Computed values

Q: What does MVS give for Cd1 Hg1 S8 Si2 Tl4 [P-42m]?
A: The calculated band gap is 1.4 eV.